First-principles data

HSE06 predicts that (La, Mo) co-doped monoclinic Hf₀.₅Zr₀.₅O₂ (P21/c) with 12.5% La and 6.25% Mo on the cation sites (no applied stress, one SQS realization with cell contents Hf₁₃Zr₁₃La₄Mo₂O₆₄) (remark: not checked against measurements; the monoclinic phase is strongly distorted) has a pseudocubic lattice parameter, shortest axis of 5.161 Å, an intermediate edge length of the pseudocubic cell of 5.219 Å and a longest pseudocubic lattice constant of 5.495 Å.
r2SCAN gives YCoGe₂ [Cmcm, orthorhombic] (remark: not checked against measurements) a Fermi surface area (both spin channels included) of 22.6 Å⁻², a v_F (Fermi-surface average) of 5.98 ×10⁵ m/s and a g(E_F), electronic density of states per atom at the Fermi level of 0.422 states/(eV atom).
LDA predicts that a (111) superlattice of rock-salt MgO and ZnO (2 and 1 cation planes in turn, stress-free, space group P-3m1) (remark: not checked against measurements) has a computed bandgap of 3.38 eV.
HSE06 on r2SCAN geometries predicts that a Ga atom (bonded to 4 O; 3.60 Å from the defect) at an O vacancy (charge 0; the missing O was bonded to 3 In; nearest metals In at 1.4 Å, In at 2.1 Å, In at 2.2 Å, Ga at 3.1 Å and Zn at 3.3 Å) in amorphous In-Ga-Zn-O (In:Ga:Zn = 2:3:1) (remark: such values missed their lab check; a learned potential made the glass) has a C_Q(⁷¹Ga) of -14.3 MHz.
PBEsol ΔSCF on r2SCAN+rVV10 geometries predicts that a C atom (bonded to H, O and 2 C) of intact adsorbed iPrOH on fluorine-terminated anatase TiO₂(101) with 5.2 terminal and 5.2 bridging F atoms per square nanometre (coverage = 0.86/nm2) (remark: not checked against measurements) has a C 1s ΔBE relative to C bonded to H, O and 2 C in gaseous isopropyl alcohol of 0.45 eV.
r2SCAN ΔSCF on r2SCAN+rVV10 geometries gives a C atom (in C12H33HfN4; bonded to 2 H, N and C; one of 4 alike) of reacted Hf(NEtMe)4 (turned into C12H33HfN4 (with H from the slab, on Hf and O)) on hydroxylated monoclinic HfO2(-111), with 2.3 terminal OH, 2.3 bridging OH and 2.3 H2O per nm² (coverage 0.76 per nm²) (remark: its lab check passed, but had no case like this; other products may be lower) a C 1s binding energy (referenced to the vacuum level of the adsorbate-free surface, calibrated to one measured line) of 290.47 eV.
ωB97M-V//r2SCAN+rVV10 with a CCSD(T) cluster correction predicts that the etch step (*N)2(*NH)Si(NH2) + HF(g) + HF(g) → (*N)(*NH)SiF(NH2) + *NH + HF(g) (HF breaking the Si-N back bond (to *N), with a second HF as the proton's relay) on β-Si₃N₄(0001) terminated with 6.0 NH₂/nm² and 6.0 NH/nm² (1.50 nm² supercell) (remark: r2SCAN+rVV10 missed its lab check on barriers; a higher saddle may lie on the way; the saddle covers only a later part of the step) has a reaction barrier with respect to the adsorbed reactant of 1.83 eV and a transition state energy with respect to the separated reactants of 0.54 eV.
ωB97X-D3(BJ) gives gaseous MnCp(CO)2(OH2)⁻ (doublet, in loosely held pieces, anion of: aquadicarbonyl(cyclopentadienyl)manganese) a zero point energy (ZPE) of 3.385 eV.
HSE06 on r2SCAN geometries predicts that an In atom (bonded to 5 O and 1 H; to 6 O without the defect; 2.00 Å from the defect) at an O vacancy with one H 4.4 Å away (charge -1; as H on metal; the missing O was bonded to 3 In; the metals nearest to the vacant site are In at 1.5 Å, In at 2.2 Å, Ga at 2.5 Å, In at 2.7 Å and In at 3.5 Å) in amorphous In-Ga-Zn-O (In:Ga:Zn = 3:1:2) (remark: such values missed their lab check, which had only other elements; a learned potential made the glass; it may ionize in a larger cell; metals trap two of the electrons, and in HSE06 such forms are almost never as stable as charge +1; includes a lasting rearrangement of the glass) has a ¹¹⁵In NMR quadrupolar coupling parameter C_Q of 155 MHz.
ωB97M-V/SMD//B3LYP-D4 with no outer waters predicts that aqueous [Ge(C2H2O3)(OH)3]⁻ (trigonal bipyramidal, singlet, ligand bound by 1 alcohol O and 1 carboxyl O; ligand, in any protonation state: glycolate) has a Wiberg bond order from Ge to the ligand's alcohol O of 0.67, a Ge–O(carboxy) WBI of 0.40, a lowest Ge–OH WBI of 0.65 and a highest WBI among the Ge–OH bonds of 0.72.
LDA gives MoSSe (Se-Mo-S upward) sliding atop MoSSe (S-Mo-Se upward) from AbA BcB to AbA CaC stacking (under 2 GPa of vertical compressive stress, atomic planes lettered upward, capitals mark anions) (remark: not checked against measurements) an in-plane lattice parameter a constrained to the monolayer value of 3.182 Å, a shift in the vacuum electrostatic potential step, Δ(V_above − V_below) of 150.7 mV, a magnitude of ΔP_2D/2 on switching (out-of-plane dipole per unit area) of 0.667 pC/m, an activation energy for interlayer sliding of 31.95 meV per unit cell, a barrier height per unit area along the sliding path of 3.644 meV Å⁻² and a maximum lateral force per unit area during interlayer sliding of 1005 MPa.
LAK + Landauer transport predicts that Ta substituting for Si at the (113) twin boundary in C54 TiSi2 (1.4 solute atoms per nm², with a the shortest axis and c the longest) (remark: the same calculation in r2SCAN missed its lab check on pure metals' clean boundaries; may not be converged) has a solute contribution to the specific grain boundary resistance of 0.050 fΩ m², an AR of 1.71 fΩ m², a mean electron reflection probability of 50.9 % and a G/A (Landauer) of 0.2970 ×10¹⁵ S/m².